DD-RSH-CAM gives a Si_i center in zinc-blende ZnS (F-43m) (remark: the guest may have taken a host atom's site; this charge state isn't settled) a d_NN(Si–S) at q = +4 of 2.12 angstrom, a d_NN(Si–S) at q = +2 of 2.18 angstrom and a d_NN(Si–S) at q = -2 of 2.13 angstrom.